Calculated properties

compound  symmetry  theory  imaginary dielectric function ε_2 (interband only) at 3 eV  imaginary dielectric function ε_2 (interband only) at 5 eV
Sr2SnSb4  P-4m2  r2SCAN+rVV10  19  7.9